First-principles data

formula & space group & functional & result \\
\hline
LiAlSi & F-43m & HSE06 & theoretical band gap 0.47 eV \\
ThPtSi & P6_3mc & PBEsol & cell volume per atom 20.7 Å³ per atom \\